* Ir2RhSn2Y3Zn in Amm2, no. 38: HSE06 calculated band-gap energy 0.00 eV
* C12H14O2 in P-1, no. 2: r2SCAN+rVV10 pressure derivative of the band gap -102 meV/GPa, calculated change in band gap per unit volumetric strain 1.20 eV, calculated dE_g^dir/d ln V 1.16 eV, inverse volume compressibility 11.8 GPa
* NiRu2Ir6 in C2/m: r²SCAN size of the Ru NMR quadrupolar coupling CQ 21.4 MHz, highest nuclear quadrupole resonance frequency of ruthenium 6.41 MHz
* Ba3O9PaPb2 in P-3m1, no. 164: r²SCAN Pa 6d electron count per atom (filled states) 1.7, barycentre of the filled part of the Pa 6d band referenced to the Fermi energy -5.01 eV, Pa 5f electron count per atom (filled states) 1.6, barycentre of the filled part of the Pa 5f band referenced to the Fermi energy -3.87 eV, O 2p electron count per atom (filled states) 4.9, barycentre of the filled part of the O 2p band referenced to the Fermi energy -3.86 eV
* MgWIr2 in P4/mmm: r²SCAN C_abs/V of a small sphere in water (400–700 nm) 12 μm²/μm³, C_abs/V of a small sphere in water (700–1350 nm) 5.0 μm²/μm³
* Ti2FeCoRh2Al2 in P-4m2: r²SCAN total magnetic moment per atom 0.00 μB/atom
* ZrIrPtZn in I-4m2: r²SCAN electronic density of states at the Fermi level N(EF) 0.29 per eV per atom
* Cs6I4S in R-3c, no. 167: r2SCAN+rVV10 E above hull 40 meV/atom, energy of cohesion 2.85 eV/atom, density 3.91 g/cm3, DFT+SOC formation energy -1.610 eV/atom